First-principles data

amorphous SiO2 with 4.1 OH per nm², bis(ethylcyclopentadienyl)ruthenium adsorbed on a full inhibitor layer of bis(dimethylamino)dimethylsilane (bound by SiMe2(NMe2)2 + H* → SiC4H12N* + C2H7N; 2.1 per nm²), less one molecule per cell,, 1.45 nm² cell | HSE06-D3(BJ)//r2SCAN+rVV10 (remark: not checked against measurements; one patch of a glass that a learned potential made; the reference layer relaxed to a lower form; the slab has a lower form) | molecular ΔE$_{ads}$ (negative for binding) -1.04 eV
amorphous Al$_2$O$_3$ with 7.2×10¹⁴ OH/cm², MoO2Cl2 adsorbed on a full inhibitor layer of CF3COOH (bound by CF3COOH + OH* → C2O2F3* + H2O; 3.6 per nm²), less one molecule per cell,, surface cell area 1.11 nm² | optB88-vdW//r2SCAN+rVV10 (remark: not checked against measurements; one patch of a glass that a learned potential made; the slab has a lower form) | molecular ΔE$_{ads}$ (negative for binding) -1.16 eV